Computed values

Compound; Functional; net magnetic moment μ [μB/atom]
half-Heusler FeTiTe; r²SCAN; 0.00